r2SCAN run on CrY2C2 (010) surface (space group Pnma) finished: γ_surf = 1.33 J/m^2
r2SCAN run on LiK2AsF6 (space group Pmmn) finished: ΔEf = -2.73 eV atom⁻¹
r2SCAN+rVV10 run on AlS3C3N3 (space group P-31m) finished: volume per atom = 15.7 Å³ per atom
PET-MAD, harmonic, on a structure that the potential relaxed and DFT didn't run on BaHf5Sn3 (space group Immm) finished: lowest Γ-point optical phonon frequency from a machine-learned potential (negative if imaginary) = 15 cm⁻¹, ML-potential frequency of the top Gamma-point phonon excluding the LO shift = 171 cm⁻¹, minimum phonon frequency over cell-doubling q-points with a machine-learned interatomic potential (negative values denote imaginary frequencies) = 6 cm⁻¹, largest imaginary phonon frequency from a machine-learning potential (given as negative, 0 if none) = 0 cm⁻¹, highest phonon frequency from a machine-learned interatomic potential = 171 cm⁻¹, average vibrational frequency calculated with a machine-learned force field = 103 cm⁻¹
r2SCAN+U+rVV10 run on TiPb2O3 (space group P2_1/m), nonmagnetic calculation finished: ΔEf = -2.11 eV atom⁻¹
r2SCAN run on NbYSrBaO6 (space group P4_2/n) finished: rigidity modulus = 74 GPa, Young's modulus = 191 GPa
r2SCAN run on Au3Ga4Al2 (space group P-3m1), (10-11) surface finished: work function Φ = 4.43 eV
r2SCAN run on Pd13Co2Ti3Hf2 (space group P4/mmm) finished: ΔEf = -0.63 eV atom⁻¹
r2SCAN+U run on CuIn2O4 (space group Imma) finished: maximum local magnetic moment = 0.72 μB, μ0M = 0.00 T, energy by which FM order is favored over the best competing order = -7 meV per magnetic atom
PET-MAD, harmonic, on a structure that the potential relaxed and DFT didn't run on Sc2S5 (space group Imm2) finished: lowest Γ-point optical phonon frequency from a machine-learned potential (negative if imaginary) = 59 cm⁻¹, ML-potential frequency of the top Gamma-point phonon excluding the LO shift = 416 cm⁻¹, minimum phonon frequency over cell-doubling q-points with a machine-learned interatomic potential (negative values denote imaginary frequencies) = 20 cm⁻¹, largest imaginary phonon frequency from a machine-learning potential (given as negative, 0 if none) = 0 cm⁻¹, highest phonon frequency from a machine-learned interatomic potential = 424 cm⁻¹, average vibrational frequency calculated with a machine-learned force field = 222 cm⁻¹
r2SCAN+U run on Cu3HgO4 (space group P-1) finished: volume per atom = 11.9 Å³ per atom
r2SCAN+U run on NbCr2O6 (space group Fdd2) finished: maximum local magnetic moment = 2.21 μB, μ0M = 0.62 T, energy by which FM order is favored over the best competing order = 9 meV per magnetic atom
r2SCAN+rVV10 run on Fe2SeS2 (space group P-1) finished: volume per atom = 16.9 Å³ per atom
r2SCAN run on cubic SrCl2 (111) surface finished: IP = 7.58 eV
r2SCAN, at 300 K with vibrations run on Re4OsC (space group Pmm2) finished: vibrationally corrected r²SCAN volume at 300 K = 13.08 Å³ per atom
r2SCAN run on MoIn2O6 (space group P2/c) finished: ΔEf = -1.92 eV atom⁻¹
the RPA on a second structure type (on r2SCAN's orbitals) run on SrI2 (space group Fm-3m), type: rutile finished: random phase approximation (RPA) energy difference, rutile type minus this structure = -11 meV atom⁻¹, absolute value of the energy difference ΔE with respect to the rutile-type polymorph in the random-phase approximation = 11 meV atom⁻¹
AFQMC on cohesion (with the RPA's size correction) run on Zn2PN3 (space group Cmc2_1) finished: auxiliary-field QMC cohesive energy E_coh = 4.02 eV atom⁻¹, proportion of the cohesion energy arising from correlation effects = 51 %
r2SCAN run on Ga2PdO5 (space group C2/m) finished: calculated electronic band gap = 1.75 eV
the RPA on formation and cohesion (on r2SCAN's orbitals) run on B1 CaSe finished: compound formation energy from RPA total energies = -2.29 eV atom⁻¹, RPA cohesive energy = 4.26 eV atom⁻¹ [experiment: formation enthalpy = -88 kcal/mol, or -1.91 eV/atom (298 K), cohesive energy = 776 kJ/mol, or 4.02 eV per atom (heats of formation)]
r2SCAN run on Cs12P4O3Se5S8 (11-1) surface (space group P1) (remark: perhaps lowered by a distortion) finished: γ_surf = 0.17 J/m^2
r2SCAN+DMFT at 600 K with a fixed double counting run on CrMgScH6 (space group F-43m), double counting: fixed, bands: r2scan, kelvin: 600 finished: magnetic-ion character at the poorer band edge in DMFT, set to 0 if gapless or if a wide band determines the gap = 0.00 %
r2SCAN run on Sc4B (space group Cmcm) finished: maximum local magnetic moment = 0.61 μB, μ0M = 0.00 T, absolute value of the spin polarization at EF = 0.00 %, energy by which FM order is favored over the best competing order = -24 meV per magnetic atom
r2SCAN run on HfLa2O5 (210) surface (space group Pnma) finished: γ_surf = 0.84 J/m^2
r2SCAN run on Sc4Si3 (space group P21/c) (remark: the magnetic order is undecided) finished: maximum local magnetic moment = 0.15 μB, μ0M = 0.08 T, absolute value of the spin polarization at EF = 15 %, energy by which FM order is favored over the best competing order = 2 meV per magnetic atom
HSE06 run on Ir2SnBa4O12 (space group R-3m) finished: calculated smallest direct band-gap energy Eg,dir = 2.16 eV
r2SCAN run on SnCo3Sc3Ge2 (space group P-62m) finished: volume per atom = 16.4 Å³ per atom
r2SCAN run on WMoN4 (space group P212121) finished: volume per atom = 12.0 Å³ per atom
r2SCAN run on RhLi2 (space group Fm-3m) finished: net spin moment = 0.00 μ_B/atom
r2SCAN+U run on Mo2NiO6 (space group C2/m) finished: crystal density = 5.86 g/cm3, ΔE vs. competing phases = 111 meV atom⁻¹
PBEsol run on Nb6CrO4 (space group P4/mmm) (remark: the magnetic order is undecided) finished: maximum local magnetic moment = 1.84 μB, μ0M = 0.15 T, absolute value of the spin polarization at EF = 20 %, energy by which FM order is favored over the best competing order = 0.0 meV per magnetic atom
r2SCAN run on Ag4NiPa (space group P2_1/m) finished: crystal density = 11.43 g/cm3, ΔE vs. competing phases = 21 meV atom⁻¹, atomization energy per atom = 3.84 eV atom⁻¹, electronic DOS g(EF) = 0.43 per eV per atom